Calculated properties

compound & symmetry & functional & result \\
\hline
MgNi2Ga & P4/mmm & r2SCAN meta-GGA & field gradient Vzz (Mg) 0.25 ×10²¹ V/m²; field gradient's asymmetry (Mg) 0.00; quadrupole coupling size (Mg) 1.22 MHz; highest NQR line (Mg) 0.365 MHz; field gradient Vzz (Ni) -0.88 ×10²¹ V/m²; field gradient's asymmetry (Ni) 0.00 \\
NiRuGe2 & Pmc21 & r2SCAN meta-GGA & field gradient Vzz (Ni) 2.18 ×10²¹ V/m²; field gradient's asymmetry (Ni) 0.14; quadrupole coupling size (Ni) 8.53 MHz; highest NQR line (Ni) 4.28 MHz; field gradient Vzz (Ru) 7.08 ×10²¹ V/m²; field gradient's asymmetry (Ru) 0.37 \\
tetragonal MgCrAu$_6$ intermetallic & P4/mmm & r2SCAN meta-GGA & field gradient Vzz (Mg) -0.05 ×10²¹ V/m²; field gradient's asymmetry (Mg) 0.00; quadrupole coupling size (Mg) 0.245 MHz; highest NQR line (Mg) 0.073 MHz; field gradient Vzz (Cr) -0.13 ×10²¹ V/m²; field gradient's asymmetry (Cr) 0.00 \\
monoclinic cesium cadmium indium bromide (CsCdInBr$_4$) & P2$_1$/m & r²SCAN+rVV10 & field gradient Vzz (Cs) 1.27 ×10²¹ V/m²; field gradient's asymmetry (Cs) 0.53; quadrupole coupling size (Cs) 0.105 MHz; highest NQR line (Cs) 0.022 MHz; field gradient Vzz (Cd) -4.95 ×10²¹ V/m²; field gradient's asymmetry (Cd) 0.38 \\
ferroelectric ammonium sulphate & - & r²SCAN+rVV10 & field gradient Vzz (S) -0.87 ×10²¹ V/m²; field gradient's asymmetry (S) 0.60; quadrupole coupling size (S) 1.46 MHz; highest NQR line (S) 0.775 MHz \\
tetragonal sodium calcium fluoride (Na$_2$Ca$_2$F$_7$) & P$\bar{4}$m2 & r2SCAN meta-GGA & field gradient Vzz (Na) 1.26 ×10²¹ V/m²; field gradient's asymmetry (Na) 0.26; quadrupole coupling size (Na) 3.18 MHz; highest NQR line (Na) 1.61 MHz; field gradient Vzz (Ca) 0.71 ×10²¹ V/m²; field gradient's asymmetry (Ca) 0.60 \\
orthorhombic yttrium gallium selenide (Y$_3$GaSe$_6$) & Cmc2$_1$ & r²SCAN+rVV10 & field gradient Vzz (Ga) 2.67 ×10²¹ V/m²; field gradient's asymmetry (Ga) 0.79; quadrupole coupling size (Ga) 11.1 MHz; highest NQR line (Ga) 6.07 MHz \\
K2TlLaCl6 & P21/c & r²SCAN+rVV10 & field gradient Vzz (K) 1.21 ×10²¹ V/m²; field gradient's asymmetry (K) 0.73; quadrupole coupling size (K) 1.77 MHz; highest NQR line (K) 0.959 MHz; field gradient Vzz (Tl) -4.78 ×10²¹ V/m²; field gradient's asymmetry (Tl) 0.72 \\